Relaxed structures from a DFT study of Si on Hf's site next to a vacancy of O in HfO2 (Pca21); at a 4-fold site of O

They can include metastable forms, forms that only their symmetry keeps from distorting, and reference structures, such as a clean host or a free molecule. Many lattices were held, and may come from another functional. Learned potentials proposed many of the starting structures, and made any amorphous part.

A supercell with the defect (31 Hf, 63 O and 1 Si atoms, charge +1, net moment 1 μB), relaxed in r2SCAN:
95
Lattice="10.4922 0 0 0 5.0301 10.1176 5.2461 -10.0602 0" pbc="T T T"
Hf 10.658 -8.889 0.04
Hf 10.644 -3.849 0.026
Hf 2.783 -1.174 0.029
Hf 8.031 -1.158 0.014
O 6.641 -5.231 1.231
O 4.018 -4.845 1.205
O 11.886 -5.222 1.27
O 9.272 -4.853 1.288
O 1.372 -0.202 1.263
O 9.248 0.204 1.28
O 6.648 -0.211 1.354
O 4.003 0.226 1.389
O 5.93 -7.898 1.823
O 11.204 -7.844 1.765
O 8.555 -7.191 1.842
O 13.781 -7.199 1.834
O 5.956 -2.882 1.779
O 11.19 -2.855 1.822
O 3.331 -2.189 1.794
O 8.575 -2.212 1.771
Hf 5.047 -6.19 2.513
Hf 10.318 -6.232 2.549
Hf 7.69 -3.892 2.516
Hf 12.929 -3.867 2.516
Hf 10.265 -1.177 2.526
Hf 2.387 1.183 2.51
Hf 5.057 -1.201 2.563
Hf 7.594 1.21 2.619
O 11.71 -5.264 3.816
O 6.456 -5.222 3.786
O 9.082 -4.933 3.835
O 3.848 -4.834 3.775
O 1.158 -0.189 3.808
O 8.923 0.099 3.824
O 5.886 0.25 3.818
O 7.114 -2.77 4.247
O 15 -7.231 4.312
O 12.419 -2.891 4.339
O 9.79 -2.229 4.341
O 4.516 -2.131 4.336
O 9.841 -7.439 4.413
O 1.943 2.123 4.353
O 7.103 2.142 4.498
Hf 5.426 -3.846 5.041
Hf 2.751 -1.179 5.029
Hf 8.066 -6.266 5.1
Hf 13.291 -6.188 5.077
Hf 10.683 -3.892 5.078
Hf 10.652 1.181 5.082
Si 5.551 1.365 5.15
Hf 8.098 -1.269 5.176
O 4.225 0.315 5.934
O 6.711 -0.128 6.228
O 6.673 -5.201 6.301
O 14.538 -4.805 6.319
O 11.962 -0.15 6.342
O 11.93 -5.214 6.361
O 9.314 -4.853 6.366
O 9.345 0.162 6.355
O 5.904 2.136 6.728
O 6.012 -2.805 6.815
O 11.236 -2.835 6.849
O 0.705 2.207 6.843
O 8.626 -2.195 6.923
O 3.358 -2.083 6.854
O 3.324 2.906 6.928
O 8.582 2.874 6.868
Hf 5.113 -1.075 7.431
Hf 10.357 -6.221 7.618
Hf 15.561 -6.181 7.598
Hf 7.703 -3.888 7.625
Hf 12.966 -3.806 7.597
Hf 10.382 -1.172 7.639
Hf 2.445 1.23 7.595
Hf 7.728 1.168 7.558
O 3.873 0.21 8.717
O 6.452 -5.205 8.845
O 6.484 -0.196 8.787
O 11.713 -5.198 8.89
O 9.093 -4.84 8.91
O 14.323 -4.826 8.855
O 11.729 -0.163 8.873
O 9.091 0.201 8.863
O 7.131 2.204 9.311
O 7.169 -2.878 9.425
O 12.395 -2.842 9.384
O 9.8 -2.166 9.423
O 4.544 -2.144 9.364
O 1.903 2.187 9.395
O 4.539 2.861 9.407
O 9.778 2.875 9.397
Hf 5.377 -3.838 10.112
Hf 8.043 -1.183 10.112
Hf 13.304 -1.166 10.088
Hf 5.433 1.164 10.079

A supercell with the defect (31 Hf, 63 O and 1 Si atoms, charge +1, net moment 1 μB), relaxed in HSE06:
95
Lattice="10.4922 0 0 0 5.0301 10.1176 5.2461 -10.0602 0" pbc="T T T"
Hf 10.655 -8.885 0.043
Hf 8.04 -6.216 0.003
Hf 10.638 -3.845 0.039
Hf 2.782 -1.174 0.037
Hf 8.028 -1.162 0.02
O 6.653 -5.219 1.237
O 4.029 -4.857 1.207
O 11.896 -5.209 1.276
O 9.28 -4.863 1.293
O 1.381 -0.191 1.266
O 9.261 0.187 1.275
O 6.653 -0.201 1.356
O 4.008 0.219 1.389
O 5.936 -7.887 1.81
O 11.207 -7.836 1.758
O 8.561 -7.201 1.831
O 13.786 -7.209 1.822
O 5.964 -2.867 1.768
O 11.195 -2.844 1.815
O 3.34 -2.198 1.782
O 8.583 -2.223 1.759
Hf 5.043 -6.194 2.522
Hf 7.688 -3.886 2.526
Hf 12.928 -3.86 2.524
Hf 10.262 -1.179 2.534
Hf 2.381 1.19 2.509
Hf 10.315 -6.234 2.556
Hf 5.057 -1.199 2.565
Hf 7.589 1.213 2.625
O 11.695 -5.253 3.821
O 6.436 -5.204 3.787
O 9.067 -4.945 3.837
O 3.83 -4.847 3.777
O 1.148 -0.176 3.814
O 8.902 0.08 3.816
O 5.887 0.253 3.82
O 7.11 -2.762 4.243
O 14.991 -7.245 4.302
O 12.413 -2.878 4.33
O 9.785 -2.244 4.329
O 4.51 -2.14 4.32
O 1.934 2.141 4.338
O 9.831 -7.442 4.402
O 7.091 2.152 4.478
Hf 2.755 -1.181 5.038
Hf 8.064 -6.266 5.112
Hf 13.289 -6.193 5.083
Hf 10.685 -3.888 5.088
Hf 5.425 -3.839 5.05
Hf 10.663 1.191 5.095
Si 5.539 1.373 5.135
Hf 8.105 -1.277 5.184
O 4.257 0.3 5.92
O 6.686 -5.191 6.304
O 14.549 -4.817 6.32
O 6.741 -0.148 6.254
O 11.987 -0.132 6.35
O 11.945 -5.204 6.366
O 9.33 -4.87 6.369
O 9.365 0.148 6.354
O 5.91 2.136 6.705
O 6.02 -2.8 6.809
O 11.252 -2.821 6.837
O 3.374 -2.093 6.838
O 0.714 2.222 6.835
O 8.647 -2.217 6.914
O 3.332 2.894 6.921
O 8.591 2.857 6.851
Hf 5.12 -1.073 7.433
Hf 10.36 -6.232 7.623
Hf 15.555 -6.184 7.606
Hf 7.703 -3.885 7.633
Hf 12.968 -3.801 7.603
Hf 10.384 -1.178 7.649
Hf 2.437 1.242 7.622
Hf 7.727 1.165 7.563
O 3.86 0.198 8.714
O 6.438 -5.195 8.846
O 6.468 -0.182 8.797
O 11.701 -5.188 8.893
O 9.082 -4.851 8.912
O 14.31 -4.837 8.856
O 11.713 -0.151 8.882
O 9.076 0.189 8.865
O 7.117 2.218 9.292
O 7.162 -2.869 9.414
O 12.385 -2.829 9.37
O 4.533 -2.155 9.356
O 9.791 -2.175 9.415
O 1.888 2.2 9.394
O 4.526 2.848 9.393
O 9.764 2.863 9.384
Hf 5.374 -3.834 10.115
Hf 13.306 -1.171 10.096
Hf 5.433 1.17 10.089

A supercell with the defect (31 Hf, 63 O and 1 Si atoms, charge +1, net moment 1 μB), relaxed in PBEsol:
95
Lattice="10.4922 0 0 0 5.0301 10.1176 5.2461 -10.0602 0" pbc="T T T"
Hf 10.658 -8.891 0.04
Hf 10.646 -3.85 0.024
Hf 2.783 -1.174 0.027
Hf 8.035 -1.158 0.013
O 6.638 -5.236 1.23
O 4.015 -4.843 1.209
O 11.882 -5.226 1.274
O 9.271 -4.853 1.293
O 1.366 -0.205 1.266
O 9.244 0.207 1.286
O 6.647 -0.214 1.352
O 4 0.226 1.391
O 5.927 -7.9 1.822
O 11.204 -7.849 1.765
O 8.556 -7.189 1.84
O 13.781 -7.197 1.831
O 5.955 -2.889 1.778
O 11.19 -2.858 1.822
O 3.327 -2.187 1.794
O 8.577 -2.209 1.773
Hf 5.046 -6.188 2.51
Hf 7.69 -3.896 2.511
Hf 12.928 -3.87 2.512
Hf 10.267 -1.175 2.524
Hf 2.383 1.184 2.503
Hf 10.319 -6.235 2.551
Hf 5.057 -1.204 2.557
Hf 7.595 1.206 2.615
O 11.716 -5.267 3.818
O 6.462 -5.226 3.788
O 9.087 -4.931 3.84
O 3.852 -4.83 3.779
O 1.169 -0.197 3.812
O 8.937 0.105 3.83
O 5.892 0.243 3.805
O 7.116 -2.774 4.244
O 15.002 -7.227 4.312
O 12.418 -2.898 4.339
O 9.79 -2.225 4.343
O 4.516 -2.127 4.338
O 9.846 -7.435 4.42
O 1.943 2.118 4.35
O 7.113 2.137 4.499
Hf 5.428 -3.847 5.036
Hf 2.747 -1.187 5.033
Hf 8.071 -6.271 5.097
Hf 13.295 -6.185 5.074
Hf 10.682 -3.895 5.075
Hf 10.651 1.177 5.074
Hf 8.096 -1.269 5.172
Si 5.571 1.348 5.165
O 4.209 0.31 5.948
O 6.691 -0.096 6.203
O 6.669 -5.202 6.305
O 14.536 -4.8 6.323
O 11.95 -0.156 6.346
O 11.926 -5.214 6.363
O 9.307 -4.845 6.372
O 9.335 0.169 6.361
O 5.906 2.144 6.747
O 6.015 -2.798 6.808
O 11.23 -2.838 6.848
O 0.705 2.204 6.838
O 8.618 -2.183 6.924
O 3.351 -2.083 6.858
O 3.324 2.909 6.928
O 8.582 2.881 6.871
Hf 5.105 -1.075 7.43
Hf 10.353 -6.214 7.618
Hf 15.563 -6.18 7.594
Hf 7.7 -3.888 7.621
Hf 12.961 -3.809 7.597
Hf 10.381 -1.169 7.636
Hf 2.444 1.226 7.588
Hf 7.729 1.174 7.558
O 3.874 0.212 8.725
O 6.453 -5.204 8.848
O 6.488 -0.2 8.78
O 11.716 -5.2 8.892
O 9.092 -4.836 8.913
O 14.326 -4.825 8.859
O 11.732 -0.164 8.877
O 9.094 0.204 8.869
O 7.137 2.198 9.318
O 7.167 -2.879 9.424
O 12.394 -2.845 9.385
O 9.8 -2.166 9.42
O 4.544 -2.141 9.358
O 1.903 2.185 9.389
O 4.541 2.866 9.411
O 9.781 2.878 9.396
Hf 5.376 -3.838 10.109
Hf 8.047 -1.183 10.109
Hf 13.305 -1.166 10.085
Hf 5.435 1.161 10.073

A supercell with the defect (31 Hf, 63 O and 1 Si atoms, charge +1, net moment 1 μB), relaxed in RPBE:
95
Lattice="10.4922 0 0 0 5.0301 10.1176 5.2461 -10.0602 0" pbc="T T T"
Hf 10.662 -8.894 0.032
Hf 10.654 -3.852 0.009
Hf 2.783 -1.177 0.018
Hf 8.037 -1.154 0.007
O 6.625 -5.251 1.22
O 4.002 -4.829 1.201
O 11.872 -5.238 1.26
O 9.261 -4.841 1.28
O 1.361 -0.217 1.26
O 9.23 0.225 1.284
O 6.639 -0.228 1.35
O 3.999 0.237 1.388
O 5.92 -7.92 1.85
O 11.198 -7.856 1.77
O 5.939 -2.906 1.799
O 11.177 -2.875 1.838
O 3.31 -2.171 1.817
O 8.562 -2.196 1.79
O 8.542 -7.176 1.862
O 13.772 -7.183 1.852
Hf 5.051 -6.189 2.502
Hf 10.319 -6.233 2.541
Hf 7.691 -3.899 2.502
Hf 12.929 -3.875 2.505
Hf 10.267 -1.175 2.514
Hf 2.401 1.171 2.513
Hf 5.054 -1.203 2.559
Hf 7.594 1.206 2.612
O 11.729 -5.281 3.807
O 6.483 -5.249 3.783
O 9.101 -4.915 3.832
O 3.87 -4.816 3.77
O 1.178 -0.21 3.798
O 8.947 0.12 3.825
O 5.889 0.24 3.81
O 15.017 -7.211 4.331
O 7.123 -2.783 4.252
O 9.856 -7.437 4.427
O 12.433 -2.912 4.358
O 9.799 -2.204 4.361
O 4.531 -2.112 4.361
O 1.965 2.089 4.381
O 7.124 2.121 4.526
Hf 5.429 -3.854 5.028
Hf 2.751 -1.175 5.011
Hf 8.074 -6.27 5.086
Hf 13.294 -6.183 5.069
Hf 10.681 -3.893 5.066
Hf 10.644 1.171 5.064
Hf 8.084 -1.257 5.159
Si 5.57 1.343 5.173
O 4.177 0.336 5.943
O 6.662 -0.095 6.187
O 6.656 -5.216 6.296
O 14.523 -4.787 6.314
O 11.931 -0.176 6.328
O 11.91 -5.227 6.353
O 9.29 -4.829 6.36
O 9.314 0.185 6.351
O 5.998 -2.815 6.826
O 5.889 2.132 6.767
O 11.209 -2.857 6.87
O 8.591 -2.159 6.935
O 3.333 -2.063 6.876
O 0.689 2.181 6.858
O 3.307 2.93 6.946
O 8.566 2.902 6.896
Hf 5.103 -1.077 7.426
Hf 10.352 -6.206 7.613
Hf 15.568 -6.179 7.588
Hf 7.7 -3.888 7.614
Hf 12.963 -3.809 7.588
Hf 10.377 -1.165 7.623
Hf 2.456 1.213 7.558
Hf 7.727 1.177 7.551
O 3.892 0.229 8.715
O 6.47 -5.218 8.843
O 6.505 -0.216 8.769
O 11.731 -5.213 8.884
O 9.105 -4.823 8.905
O 14.342 -4.808 8.851
O 11.752 -0.18 8.857
O 9.11 0.22 8.857
O 7.155 2.181 9.34
O 7.182 -2.894 9.442
O 12.414 -2.863 9.403
O 9.815 -2.152 9.431
O 4.565 -2.123 9.378
O 1.927 2.165 9.399
O 4.561 2.884 9.432
O 9.8 2.896 9.419
Hf 5.382 -3.838 10.111
Hf 8.048 -1.18 10.1
Hf 13.305 -1.164 10.078
Hf 5.435 1.159 10.066
